Computed values

We ran optB88-vdW//r2SCAN+rVV10 on the reaction O-H* + MoCl5 → O-MoCl4* + HCl at a full inhibitor layer of aniline (bound by aniline + OH* → C6H6N* + H2O; 2.3 per nm²) on hydroxylated monoclinic ZrO2(-111), with 4.5 bridging OH per nm² (1.33 nm² cell) (remark: not checked against measurements) and found that its final-state energy with products adsorbed, relative to reactants at infinite separation is -0.94 eV.
When Ni(111): CCHCHC* → 2 CHC* is calculated with RPBE//rev-vdW-DF2 (remark: not checked against measurements), the ΔE of reaction with adsorbates at infinite separation is 0.37 eV.
When the etch step (*Si)GeCl3 + Cl(g) → *Si• + GeCl4(g) (Cl• breaking the last Ge-Si back bond, from the Ge side; once the site has reacted with 2 Cl2; Ge in place of the reacting Si atom) on mono-Cl-terminated Si(100)-(2×1) (one Cl bonded to each dimer atom) (surface area of 1.18 nm² per cell) is calculated with RPBE//r2SCAN+rVV10 (remark: not checked against measurements; includes the strain of a crowded layer; its electronic state is in doubt; without the halogen atom's spin-orbit coupling), the ΔE<sub>rxn</sub> (separated reactants → adsorbed products, before desorption) is -5.10 eV.
We ran RPBE//r2SCAN+rVV10 on the etch step HF(g) → F (on 2 Hf) + H (on 1 O) (HF splitting its H-F bond, starting over Hf and O) on bare monoclinic HfO2(001) (1.06 nm² cell) (remark: not checked against measurements; the surface is metastable, as it has a lower form) and found that its E(product) − E(separated reactants) is -1.23 eV.
When the Langmuir–Hinshelwood step TiI* + H* → Ti* + HI* on the N/Ti-terminated (100) face of TiN is calculated with optB88-vdW//rev-vdW-DF2 (remark: this method puts whole depositions too far uphill), the ΔE of reaction with adsorbates at infinite separation is 2.25 eV.
We ran optB88-vdW//rev-vdW-DF2 on the surface reaction CNH<sub>2</sub>(ads) → CNH(ads) + H(ads) on ScSi(010) with mixed Sc/Si termination (c < a < b) (remark: not checked against measurements; the program warned about an electronic state) and found that its ΔE of reaction with adsorbates at infinite separation is -0.78 eV.
We ran rev-vdW-DF2 on r2SCAN+rVV10 geometries on the reaction Si-C + HF → Si-F + H-C of one molecule with one Si-C bond in a-SiCN:H with 39 at.% H (modeled as Si<sub>36</sub>N<sub>22</sub>C<sub>28</sub>H<sub>54</sub>) (one 1.87 Å bond, chosen for its low-lying saddle point, between the attacked Si (bonded to 4 C) and the leaving C (bonded to 1 H and 3 Si, at 85°, 104° and 123° to the bond)) (remark: the same calculation in r2SCAN+rVV10 missed its lab check on reaction energies; the glass is a bond-switching model) and found that its reaction energy ΔE referenced to the isolated molecule and the bare glass, negative if favorable is -1.40 eV.
When SiCl_ads + H_ads -> HCl_ads + Si_ads on t-MoSi<sub>2</sub>(112) (Si-terminated) is calculated with optB88-vdW//rev-vdW-DF2 (remark: not checked against measurements; the surface itself rearranges), the ΔE of reaction with adsorbates at infinite separation is 1.19 eV.
When the reaction cyclo[C(CH2CH3)(O)CHCHCHCH]* → CH3CH2C(O)CHCHCHCH* on Mo(110) is calculated with optB88-vdW//rev-vdW-DF2 (remark: not checked against measurements), the ΔE of reaction with adsorbates at infinite separation is -0.38 eV.
We ran rev-vdW-DF2 on Ru(CH<sub>2</sub>CHCHCH<sub>2</sub>)(CO)<sub>3</sub>* dissociation into Ru(CH<sub>2</sub>CHCHCH<sub>2</sub>)(CO)<sub>2</sub>* and CO* on Ru(0001) (remark: this method puts whole depositions too far uphill) and found that its ΔE of reaction with adsorbates at infinite separation is 0.14 eV.
When SiH<sub>2</sub>I<sub>2</sub>(ads) → SiHI<sub>2</sub>(ads) + H(ads) on Si-terminated NbSi<sub>2</sub>(10-12) is calculated with optB88-vdW//rev-vdW-DF2 (remark: not checked against measurements; an adsorbate has partly split), the ΔE of reaction with adsorbates at infinite separation is -0.18 eV.
We ran optB88-vdW//rev-vdW-DF2 on *SiHBr → *SiH + *Br on t-WSi<sub>2</sub>(112) (tetragonal phase, Si-terminated) (remark: not checked against measurements; the surface itself rearranges) and found that its ΔE of reaction with adsorbates at infinite separation is -0.32 eV.
We ran r2SCAN+rVV10 on the reaction Na-O + H2O → Na-OH + H-O of one molecule with one Na-O bond in Na<sub>2</sub>Si<sub>2</sub>O<sub>5</sub> glass (for cleavage of one typical Na–O bond of length 2.2 Å, Na center bound to 6 O, departing O bound to 1 Si and 3 Na, angles at O of 93°, 103° and 124° to the bond) (remark: this method missed its lab check on reaction energies; a learned potential made the glass; other bonds change too; the search is unsure in glasses with a metal; the attacked bond doesn't fully break) and found that its reaction energy ΔE referenced to the isolated molecule and the bare glass, negative if favorable is 0.02 eV.
We ran rev-vdW-DF2//r2SCAN+rVV10 on the reaction W(CO)6 → WC6O6* (in which the surface's Si-N bond parts) on amorphous Si<sub>3</sub>N<sub>4</sub> film surface with NH<sub>2</sub> and NH site densities of 4.3 and 4.3 nm⁻², respectively (A = 1.16 nm² per cell) (remark: not checked against measurements; its edge-sharing tetrahedra may be unusually reactive; one patch of a glass that a learned potential made; the slab has a lower form) and found that its final-state energy with products adsorbed, relative to reactants at infinite separation is -0.93 eV.
When the reaction Ru(dmbd)(CO)3 → Ru(dmbd)(CO)2* + CO (Ru(dmbd)(CO)3 = tricarbonyl(2,3-dimethylbutadiene)ruthenium) at a full inhibitor layer of trimethoxy(propyl)silane (bound by Si(nPr)(OMe)3 + H* → SiC5H13O2* + CH4O; 2.8 per nm²), less one molecule per cell, on non-crystalline SiO<sub>2</sub> with 4.1 surface OH groups per square nanometer (A = 1.45 nm² per cell) is calculated with optB88-vdW//r2SCAN+rVV10 (remark: not checked against measurements; a spectator ligand has slipped on or left its metal; one patch of a glass that a learned potential made; the separated products may be too high; the slab has a lower form), the reaction energy between isolated reactants and isolated products is 1.60 eV.
When the etch step *Ni + *F → NiF(g) (the Ni is an adatom, and takes F from the terrace) on NiAl(110) with 1.1 F per nm² on its terrace (surface area of 0.92 nm² per cell) is calculated with RPBE//r2SCAN+rVV10 (remark: not checked against measurements; another form of the site takes a further ligand with no barrier), the reaction energy with the adsorbed products as the final state is 0.21 eV and the reaction energy to the adsorbed product in its lowest form found is 0.01 eV.
We ran rev-vdW-DF2 on splitting of SiClCH₃* into CH₃* + SiCl* on the mixed nickel/silicon-terminated NiSi(111) surface (remark: not checked against measurements) and found that its ΔE of reaction with adsorbates at infinite separation is -0.75 eV.
We ran optB88-vdW//rev-vdW-DF2 on the reaction Ni(tmeda)Cl2* → NiCl2* + tmeda* on Si-terminated NiSi2(111) (tmeda: tetramethylethylenediamine) (remark: this method puts whole depositions too far uphill) and found that its ΔE of reaction with adsorbates at infinite separation is -0.91 eV.
When the etch step Cl2(g) → 2 Cl (each on 3 Ag) (Cl2 breaking its Cl-Cl bond) on adsorbate-free Ag(111) (surface area of 1.15 nm² per cell) is calculated with rev-vdW-DF2//r2SCAN+rVV10 (remark: not checked against measurements), the E(product) − E(separated reactants) is -3.29 eV.
We ran HSE06-D3(BJ)//r2SCAN+rVV10 on the reaction O-H* + O-TiCl3* → (O)2TiCl2* + HCl (later ligand exchange; following O-H* + TiCl4 → O-TiCl3* + HCl; the grafted Ti is bonded to one O and one OH of the surface) on hydroxylated anatase TiO2(001), with 4.7 terminal OH per nm² (1.28 nm² cell) (remark: not checked against measurements) and found that its net reaction energy to the desorbed, separated products is 0.33 eV, its ΔE(ads. products), pre-desorption reaction energy is 0.05 eV and its desorption energy E<sub>des</sub> (gaseous product) is 0.28 eV.
We ran r2SCAN+rVV10//rev-vdW-DF2 on OH* → H* + O* on O-precovered Rh(111) (9.9 O atoms/nm²) (in-plane cell area 1.01 nm²) (remark: not checked against measurements; the layer rearranges into a higher form than its reference, and a lower one may exist; the search may have missed a lower arrangement of the layer; the products may have a lower form, or attract; the slab's lower magnetic state isn't used) and found that its ΔE of reaction with adsorbates at infinite separation is 0.71 eV.
When the decomposition of adsorbed star-like C4 to adsorbed CCC and an adsorbed C atom over Al-terminated RuAl(100) (star-C4: three bare carbon atoms around a fourth) is calculated with r2SCAN+rVV10//rev-vdW-DF2 (remark: not checked against measurements), the ΔE of reaction with adsorbates at infinite separation is -1.04 eV.
We ran RPBE//rev-vdW-DF2 on adsorbed acetylacetonate decomposing to CH<sub>3</sub>CCHC(CH<sub>3</sub>)O* + O* on an Al/Rh-terminated RhAl(110) slab (acac: acetylacetonate) (remark: not checked against measurements) and found that its ΔE of reaction with adsorbates at infinite separation is -0.15 eV.
We ran rev-vdW-DF2//r2SCAN+rVV10 on the reaction BH2* → BH* + H* (decomposition of an adsorbed fragment; the group's H moves to a surface Ge atom that is two bonds from its site, and its B atom bonds to a surface Sn atom that is bonded to its site) at the two atoms of one dimer (Ge-BH2 and Sn-H) on otherwise clean Ge(001)-2×1 (2.56 nm² cell) (remark: not checked against measurements; the surface rearranged as it relaxed) and found that its reaction energy ΔE is 0.92 eV and its reaction energy into the product at the optimal site identified is 0.20 eV.